DFT results

| formula | symmetry | functional | remark | energy relative to the composition-weighted average of Hf₄N₃ and Hf₄C₃ in their I4/mmm forms [meV per atom] |
|---|---|---|---|---|
| Hf₄C₂N | F222 | DFT-LDA | doubtful: it includes the strain energy of another functional's geometry | -21.09 |